Computed values

[BEEF-vdW] MoTa7 in P4/mmm, tetragonal, Re at the Mo position (Re_Mo), 1 in 4 (remark: doubtful: it includes the strain energy of another functional's geometry): substitution energy = -0.58 eV
[RS-DDH] N2ScY in P2/m, monoclinic, neutral Y-on-Sc antisite (Y_Sc) (site 2 of 2), 24-atom cell: calculated widest gap near the Fermi level = 0.719 eV, calculated gap between filled and empty levels = 0.719 eV